First-principles data

Crystal  Case  Functional  Computed band gap [eV]
Mn2Rh3Ge  (010) film, about 13 Å thick (on the ordered crystal's own axes)  HSE06  0.00